Computed values

compound	symmetry	functional	result
monoclinic Zn$_{2}$Mn(PO$_{4}$)$_{2}$	P2$_{1}$/c	r2SCAN+U	averaged Zn self-IFC 177 N/m; averaged Mn self-IFC 135 N/m; averaged P self-IFC 1003 N/m; averaged O self-IFC 342 N/m
rhombohedral NaInSe$_{2}$	R$\bar{3}$m	r2SCAN	averaged Na self-IFC 27 N/m; averaged In self-IFC 96 N/m; averaged Se self-IFC 85 N/m